DFT results

NiAs-type CuSn, at p = 6 GPa by r²SCAN → resistivity times mean free path, ρλ (in the basal plane) 8.727 10⁻¹⁶ Ω m², resistivity times mean free path, ρλ (along c) 10.40 10⁻¹⁶ Ω m²